First-principles data

| Crystal | Symmetry | System | Theory | Remark | Result |
|---|---|---|---|---|---|
| PtPdNi$_2$(11-20) | #166 | 6.7 Å film | GGA-PBEsol | - | mean nearest-neighbour distance 2.489 angstrom; film thickness (nucleus to nucleus) 5.324 angstrom; shortest nearest-neighbor distance 2.400 angstrom |
| Sr$_3$Al$_2$Ge$_4$ | #12 | thallium substituting for aluminum, 1 in 6 | GGA-PBEsol | - | ΔE$_{sub}$ 0.9 eV |
| NbCo$_6$Al$_5$ | #65 | - | GGA-PBEsol | - | D(E) averaged from about 0.4 eV below to about 0.4 eV above E$_F$ 0.578 states/eV per atom; near-E$_F$ spin polarization 22.08 %; maximum local spin moment 0.396 Bohr magnetons |
| LiMgCl$_2$Br(100) | #11 | 12.5 Å film | AM05 | - | electron affinity (EA) 2.2 eV |
| Rh$_4$Co | #166 | - | GGA-PBEsol | - | enthalpy of formation 0.0 eV per atom |
| chalcopyrite ZnSnP$_2$ | #122 | zirconium substituting for tin, 1 in 8 | PET-OMat-S (machine-learned potential) | - | ΔE$_{sub}$ -0.9 eV |
| NbCo$_7$ | #225 | titanium substituting for niobium, 1 in 4 | r2SCAN meta-GGA | doubtful | D(E) averaged from about 0.4 eV below to about 0.4 eV above E$_F$ 0.760 states/eV per atom; near-E$_F$ spin polarization -60.98 %; cell spin magnetic moment 39.56 Bohr magnetons; maximum local spin moment 2.072 Bohr magnetons |
| Zn$_2$In$_4$Se$_7$S | #6 | - | rev-vdW-DF2 | - | density ρ 5.317 g/cm^3; mean nearest-neighbour distance 2.560 angstrom; lattice constant a 7.015 angstrom; lattice parameter b 4.053 angstrom; lattice constant c 13.12 angstrom; conventional unit cell angle β 100.2 deg |